Calculated properties

With DFT-r2SCAN, we obtain for tetragonal YAl<sub>4</sub>N<sub>5</sub> in I4/mmm a conduction-band effective mass of 0.25 m0.
With DFT-PBE, we obtain for cubic Rh<sub>2</sub>CdSn in Fm-3m a density of states within about 0.2 eV of the Fermi energy of 0.638 states/eV per atom and a mean Fermi speed of 3.704 10⁵ m/s.
With RPBE, we obtain for hexagonal CaY<sub>6</sub>Ag in P-6m2 a mean atomic volume of 32.2 Å³ per atom.
Calculations on hexagonal Sb<sub>2</sub>CO in P-6m2 (at 15 GPa) with DFT-PBE yield a density of states within about 0.2 eV of the Fermi energy of 0.332 states/eV per atom and a mean Fermi speed of 5.892 10⁵ m/s.
With DFT-PBEsol, we obtain for monoclinic Nb<sub>6</sub>CN<sub>5</sub> in C2/m a density of 8.345 g/cc, an average nearest-neighbor distance ⟨d<sub>NN</sub>⟩ of 2.161 Å, a unit-cell parameter a of 5.391 Å, a b of 9.337 Å, a cell length c of 5.359 Å and a conventional-cell β of 109.4 deg.
With PBE+U, we obtain for rhombohedral Sr<sub>3</sub>TiFeO<sub>6</sub> in R-3c a ΔH<sub>f</sub> of -3.01 eV atom⁻¹.
With HSEsol, we obtain for a free-standing 2D crystal of BiScS<sub>3</sub> a calculated VBM–CBM gap of 2.78 eV.
With DFT-PBEsol, we obtain for a free-standing 2D crystal of germanium(II) sulfide (-1.2% uniaxial strain in its plane, at right angles to a shortest lattice vector) (remark: without LO-TO splitting) a highest-frequency Γ mode without LO–TO splitting of 337 cm⁻¹.
With PBE0@PBE, we obtain for rhombohedral Ba<sub>2</sub>LaSbO<sub>6</sub> in R-3 (+1% biaxial strain in the (0001) plane) a calculated VBM–CBM gap of 6.20 eV.
Calculations on cubic RbAgF<sub>3</sub> in Pm-3m (started as Pm-3m) with DFT-r2SCAN yield a ν<sub>VRH</sub> of 0.358, a longitudinal sound velocity v<sub>l</sub> (polycrystalline) of 4.396 km s⁻¹, a polycrystalline transverse sound velocity of 2.068 km s⁻¹ and a Debye temperature Θ<sub>D</sub> from the average sound velocity of 272.4 K.
With Tersoff (force field), we obtain for rhombohedral Ge<sub>3</sub>Si in R-3m (+2% biaxial strain in the (0001) plane) an elastic strain energy of 10.15 meV per atom and an average in-plane stress (σ<sub>xx</sub> + σ<sub>yy</sub>)/2 (tensile > 0) of 3.590 GPa.
With DFT-r2SCAN, we obtain for monoclinic RuFeS<sub>4</sub> in P2/m a Debye temperature Θ<sub>D</sub> from the average sound velocity of 640.4 K.
With DFT-PBE, we obtain for orthorhombic VMn<sub>2</sub>Al<sub>4</sub> in Cmmm a ΔH<sub>f</sub> of -0.11 eV atom⁻¹.
Calculations on MgCd2Se3 in P3m1 (P3m1 order with 17% unlike pairs) with DFT-PBE yield a calculated VBM–CBM gap of 0.90 eV.
With PET-MAD-S 1.6+D3(BJ) (machine-learned potential), we obtain for Ba2TiSnO6 in P4/mmm a mean atomic volume of 13.3 Å³ per atom.
With DFT-PBE, we obtain for monoclinic GaAl<sub>3</sub>B<sub>2</sub>As<sub>6</sub> in Cm (-0.5% biaxial strain in the (001) plane) a unit-cell parameter a of 14.29 Å, a b of 3.775 Å, a cell length c of 9.197 Å, a density of 4.309 g/cc, an average nearest-neighbor distance ⟨d<sub>NN</sub>⟩ of 2.256 Å and a minimum first-shell distance around Al of 2.408 Å.